Computed values

compound; method; remark; result
oxygen on Ir(111) at +1% strain; BEEF-vdW (Quantum ESPRESSO, free layers: 2, k points: 12, layers: 4); -; "adsorption energy of oxygen at a coverage of 1/4 ML -1.60 eV; ν(O–surface) at 1/4 ML coverage 450 cm-1"
O* on strained Be(0001) (ε = -4.4%); the mean of r2SCAN and BEEF-vdW; the structure didn't stay intact; "adsorption energy of oxygen at a coverage of 1/4 ML -3.56 eV; differential O chemisorption energy (1/4 → 1/2 ML) -2.82 eV; differential Ead of O (θ from 1/2 to 1 ML) 0.322 eV; adsorbate-induced work function change at 1/4 ML 0.39 eV; ν(O–surface) at 1/4 ML coverage 544 cm-1; energy of interchanging the first and second layers of the O-covered surface 0.00 eV atom⁻¹"
O* on strained Hf(0001) (ε = +1.5%); HSE06 (VASP, free layers: 2, layers: 6); -; adsorption energy of oxygen at a coverage of 1/4 ML -6.45 eV
O* on strained Co(0001) (ε = +2%); PET-MAD (a learned potential); -; "adsorption energy of oxygen at a coverage of 1/4 ML -4.20 eV; differential O chemisorption energy (1/4 → 1/2 ML) -3.50 eV; differential Ead of O (θ from 1/2 to 1 ML) -2.36 eV; ν(O–surface) at 1/4 ML coverage 533 cm-1"
O* on the Cu(111)-supported Co monolayer with +3% applied strain; the mean of r2SCAN and BEEF-vdW; -; "adsorption energy of oxygen at a coverage of 1/4 ML -3.21 eV; differential O chemisorption energy (1/4 → 1/2 ML) -2.18 eV; differential Ead of O (θ from 1/2 to 1 ML) -1.89 eV; adsorbate-induced work function change at 1/4 ML 0.14 eV; ν(O–surface) at 1/4 ML coverage 427 cm-1; energy of interchanging the first and second layers of the O-covered surface 0.58 eV atom⁻¹"
O on a monolayer Ir skin over a Rh interlayer on Ir(111); the mean of r2SCAN and BEEF-vdW; -; "adsorption energy of oxygen at a coverage of 1/4 ML -1.67 eV; differential O chemisorption energy (1/4 → 1/2 ML) -1.30 eV; differential Ead of O (θ from 1/2 to 1 ML) -0.384 eV; ν(O–surface) at 1/4 ML coverage 490 cm-1; energy of interchanging the first and second layers of the O-covered surface -0.17 eV atom⁻¹"
oxygen on a monolayer of Pd on Pd on Nb(110) at +2% strain; BEEF-vdW (Quantum ESPRESSO, free layers: 2, layers: 4); -; "adsorption energy of oxygen at a coverage of 1/4 ML -1.13 eV; differential O chemisorption energy (1/4 → 1/2 ML) -0.727 eV; differential Ead of O (θ from 1/2 to 1 ML) 0.206 eV"
O* on strained W(110) (ε = -4%); r2SCAN (our DFT code); -; "adsorption energy of oxygen at a coverage of 1/4 ML -4.24 eV; differential O chemisorption energy (1/4 → 1/2 ML) -4.11 eV"
O/Rh(111) adsorption system; r2SCAN (VASP, free layers: 2, k points: 12, layers: 4); -; "adsorption energy of oxygen at a coverage of 1/4 ML -2.08 eV; adsorbate-induced work function change at 1/4 ML 0.60 eV"
O* on the Ru(0001)-supported Pd monolayer with +0.8% applied strain; the mean of r2SCAN and BEEF-vdW; -; "adsorption energy of oxygen at a coverage of 1/4 ML -0.767 eV; differential O chemisorption energy (1/4 → 1/2 ML) -0.191 eV; differential Ead of O (θ from 1/2 to 1 ML) 1.06 eV; adsorbate-induced work function change at 1/4 ML 0.96 eV; ν(O–surface) at 1/4 ML coverage 450 cm-1; energy of interchanging the first and second layers of the O-covered surface -0.091 eV atom⁻¹"